* hydrogen-terminated silicon (111) surface (one H per topmost atom) after uptake of 5.2 HF per square nanometer, recoil ejection of F from the surface, kick along the outward normal to the F atom, which has 1 F-Si bond to the surface and is outermost, 1.15 nm² cell at 0 K: DFT (r2SCAN) (remark: this method missed its lab check on differences between elements' cohesive energies) unrelaxed binding energy of F (cost of removal as a neutral atom, all atoms fixed) 6.77 eV
* monoclinic-phase HfO2 (-111), bare prior to replacing O with 2 Br (3.1 per square nanometre), recoil ejection of HfBr2 from the surface, kick along the outward normal to the group HfBr2 as a whole with ligands that it shared with its neighbours, which has 4 Hf-O and 3 Br-Hf bonds to the surface and whose Hf lies 2.50 Å below the highest atom, 1.31 nm² cell at 0 K: r2SCAN+rVV10 on r2SCAN geometries (remark: not checked against measurements) single-point removal energy of neutral HfBr2 with no geometry optimization 19.78 eV